Simulation summary

When a sheet of ZrPtS2Se2 (Pm) (1 layer) is calculated with rev-vdW-DF2 (remark: doubtful), the electron affinity is 4.98 eV.

When the (112̄0) surface of ordered CdS₀.₂Se₀.₄Te₀.₄ (R3m) (6.7 Å slab) is calculated with GGA-PBEsol, the electron affinity is 4.16 eV.

We ran GGA-PBEsol on the (0001) surface of 2H-Ge (slab thickness 13.4 Å, H-passivated) and found that its electron affinity is 4.19 eV.

We ran HSE06@PBE on the (11-20) surface of GaAlN2 (P3m1) (9.4 Å film) and found that its electron affinity is 3.10 eV.

We ran GGA-PBE on the (001) surface of monoclinic ZrO₂ (10.4 Å slab) and found that its electron affinity is 3.42 eV. In the lab, ZrO2 (phase not stated) shows an electron affinity of 2.07 eV.

When a nanosheet of Br1 Ga1 S1 is calculated with PBEsol+D3(BJ), the electron affinity is 4.88 eV.

We ran rev-vdW-DF2 on a nanosheet of O1 S2 Sb2 (C2/m) (1 monolayer) and found that its electron affinity is 3.71 eV.

When the (112̄0) surface of Mg3 S1 Se1 Te1 (P3m1) (8.6 Å slab) is calculated with PBE0@PBE, the electron affinity is 2.84 eV.

We ran GGA-PBEsol on the (112̄0) surface of ordered In₀.₂Al₀.₈P (R3m) (7.8 Å slab) and found that its electron affinity is 4.37 eV.

When a sheet of Hf2SnS6 (C2/m) (2 layers) is calculated with r²SCAN, the electron affinity is 5.54 eV.

When the (001) surface of Cu2S (P43212) (10.4 Å film) is calculated with HSE, the electron affinity is 3.09 eV. In experiments on Cu2S (phase not stated), the electron affinity is 4.25 eV.

When the (10-10) surface of h-MgO (P63/mmc) (15.2 Å film) is calculated with HSE, the electron affinity is 1.86 eV. Experimentally, MgO (rocksalt, Fm-3m) has an electron affinity of 0.85 eV (300 K).